Calculations on a (10-10)-oriented intermetallic HfZrSn surface (P-62m, No. 189) (20.0 Å film) with PBEsol yield a specific surface energy of 1.98 J/m^2.
With PBEsol, we obtain for a neutral vacancy on the Al sublattice (next to 2 Al and 3 Ni) in intermetallic Y3NiAl3 (P-1, No. 2) (28-atom cell, from the pure elements) (remark: doubtful: it relaxed to a cell whose proportions differ from the given one's by over 8%) a ΔEf of 2.22 eV.
Calculations on a sheet of Ti2TeSe6 (C2/m) (1 layer) with r²SCAN+D3(BJ)+SOC yield an electron affinity χ of 5.21 eV.
Calculations on a neutral La vacancy in La2Zn4GaAl3 (P-4m2) (30-atom cell, from the pure elements) with r²SCAN yield a ΔEf of 4.54 eV.
With HSE06, we obtain for a (100)-oriented intermetallic BaAg3In surface (I4mm, No. 107) (7.5 Å film) a calculated VBM–CBM gap of 0.00 eV.
Calculations on CoNi2AuN (cobalt nickel gold nitride) (P4/mmm, No. 123) with PBEsol yield an electronic density of states near the Fermi level (within about 0.4 eV) of 1.132 states/eV per atom, a spin polarisation near the Fermi level of -42.27 % and a highest spin moment of any atom of 1.302 μ_B.
With PBEsol, we obtain for a (10-10)-cut slab of intermetallic Ca2Cu3 (about 11 Å thick, with Li for the outermost Ca) (remark: doubtful) an electronic density of states near the Fermi level (within about 0.2 eV) of 0.618 states/eV per atom.
With r²SCAN+D4, we obtain for a (11-20)-oriented surface of In2AlN3 (indium aluminum nitride) (P-3m1, No. 164) (7.9 Å film) a specific surface energy of 2.12 J/m^2.
Calculations on a (010)-oriented InAlPSb surface (Cc, No. 9) (12.7 Å film) with GW (G₀W₀@r²SCAN) yield a calculated VBM–CBM gap of 1.83 eV.
Calculations on the (100) surface of ZnSeF (C2) (10.2 Å film) with HSE06 yield an electron affinity χ of 4.00 eV.
With PBEsol, we obtain for the (010) surface of Cd3S2Se (Fdd2) (18.8 Å film) a specific surface energy of 0.38 J/m^2.
With MACE-MPA-0 (machine-learned potential), we obtain for V substituting for Sn in ZnGa2SnN4 (Pmm2) (1 in 4) a substitutional energy of -1.64 eV.